Crystal	Symmetry	Theory	Energy separation between the two highest valence bands [eV]
rubidium stannate	Cmcm	DFT-r2SCAN	0.08
Cs2IBr	R-3m	r2SCAN+rVV10	0.00
cyclopentadienylcesium	Pnma	r2SCAN+rVV10	0.00
Rb3TbDy2O6	C2/m	DFT-r2SCAN	0.00
Er3Si3O10F	P21/c	DFT-r2SCAN	0.00
Au2GaAlSe4	I-4	r2SCAN+rVV10	0.22
Rb3Sr2TaO6	C2/m	DFT-r2SCAN	0.01
Hg3AsS4Br	P63mc	DFT-r2SCAN	0.24
C13H14BrNO	P21	r2SCAN+rVV10	0.12
KNa2Tl3Cl6	C2/m	r2SCAN+rVV10	0.19
Bi2Te2BrCl	P3m1	r2SCAN+rVV10	0.44
β-oxalic acid (C2H2O4)	-	r2SCAN+rVV10	0.10
Ba2PdZrO6	Fm-3m	DFT-r2SCAN	0.00
HfSnF6	Fm-3m	DFT-r2SCAN	2.88
CsK2MgBr5	Immm	r2SCAN+rVV10	0.06
La4Zr3O12	P-1	DFT-r2SCAN	0.04
YBiGeO5	Pbca	DFT-r2SCAN	0.00
Tl2Mg3Br8	C2/m	r2SCAN+rVV10	0.41
Tl2BaTe2	R-3m	r2SCAN+rVV10	0.87
C19H11Br2NO	P-1	r2SCAN+rVV10	0.02
CsZnO	Immm	r2SCAN+rVV10	0.93
Li2BaCaAs2	P-3m1	DFT-r2SCAN	0.18
LiPa2TaO8	Cmmm	DFT-r2SCAN	0.27
BaPtTeO6	P312	DFT-r2SCAN	0.09
CsAgH2I4	I222	r2SCAN+rVV10	0.05
Cs2RbMg3H9	R-3m	DFT-r2SCAN	0.14
ErCrO4(OH)	P21/c	DFT-r2SCAN	0.00
TlPdPaSe3	Cmcm	r2SCAN+rVV10	0.00
MgScInI6	P312	r2SCAN+rVV10	1.02
YCuTe2	P3m1	r2SCAN+rVV10	0.00
Cs7O2Br3	I4/mmm	r2SCAN+rVV10	0.00
Na3OsH7	P42/mnm	DFT-r2SCAN	0.00